Calculated properties

Rh in Fm3̄m, arsenic on the rhodium sublattice at the γ_us configuration for (111) slip by 1/6[112̄]; r2SCAN (remark: not checked against measurements); segregation energy at the site closest to the fault plane (negative = bound) -0.234 eV; change in fault energy per 1% of sites, estimated for a dilute random solid solution -14.6 mJ/m²
Pt in Fm-3m, Sb on Pt's site at the coherent twin boundary on (111); PBEsol on r²SCAN geometries (remark: not checked against measurements); segregation energy at the site closest to the fault plane (negative = bound) -0.094 eV
Au in Fm3̄m, Au-site Cu at the (111) ISF; RPBE on rescaled r²SCAN geometries (VASP) (remark: not checked against measurements); segregation energy at the site closest to the fault plane (negative = bound) 0.021 eV; minimum segregation energy among sites near the fault, negative if attractive 0.001 eV
GaN in P6₃mc, Be_Ga at the (0001) I2 stacking fault, charge -1; HSE06 on r²SCAN geometries (remark: not checked against measurements); dopant segregation energy at the site closest to the fault plane, taken from the side of the polar fault with the lower dopant energy, negative values meaning segregation is favored 0.097 eV; dopant segregation energy at the most favorable site near the fault, taken from the side of the polar fault with the lower dopant energy, negative values meaning segregation is favored 0.007 eV
Ru in P6₃/mmc, substitutional W solute on the Ru site at the (0001) growth fault (I1); PBEsol on r²SCAN geometries (remark: not checked against measurements; the reference site may not be converged); segregation energy at the site closest to the fault plane (negative = bound) -0.062 eV
AlAs in F4̄3m, substitutional Mg on the Al sublattice at an anti-phase boundary on (110), after sliding sideways from the ideal structure, charge -1; HSE06 on r²SCAN geometries (remark: not checked against measurements; the reference site may not be converged); segregation energy at the site closest to the fault plane (negative = bound) 0.606 eV; minimum segregation energy among sites near the fault, negative if attractive -0.095 eV
C in Fd3̄m, As substituting for C at the (111) coherent twin boundary, charge +1; HSE06 on r²SCAN geometries (remark: not checked against measurements); segregation energy at the site closest to the fault plane (negative = bound) -0.271 eV
Os in P6₃/mmc, Mg_Os at the (0001) I2 stacking fault; RPBE on r²SCAN geometries (remark: not checked against measurements; the reference site may not be converged); segregation energy at the site closest to the fault plane (negative = bound) -0.641 eV